Computed values

Task: estimate the DFT (r2SCAN) result for PdNi$_3$O (space group No. 221).
Answer: R(450 nm) 51 %, R(550 nm) 50 %, R(633 nm) 53 % and R(650 nm) 54 %

Q: What does r²SCAN+rVV10 give for TcRb$_2$Br$_4$Cl$_2$ (space group No. 139)?
A: The V$_{zz}$ at the Rb nucleus is -0.44 ×10²¹ V/m², the EFG asymmetry parameter η at the Rb site is 0.03, the Rb quadrupolar coupling magnitude is 1.41 MHz, the highest-frequency Rb NQR line is 0.704 MHz, the V$_{zz}$ at the Tc nucleus is -3.05 ×10²¹ V/m² and the EFG asymmetry parameter η at the Tc site is 0.01.

Q: What does DFT (r2SCAN) give for PtGeBi (space group No. 198)?
A: The imaginary part of the dielectric constant due to interband transitions at 3 eV is 15 and the imaginary part of the dielectric constant due to interband transitions at 5 eV is 6.8.

Task: estimate the r²SCAN+rVV10 result for RuHgCsCl$_6$ (space group No. 149).
Answer: shortest Ru–Cl distance 2.36 Å, shortest Hg–Cl distance 2.69 Å and shortest Cs–Cl distance 3.41 Å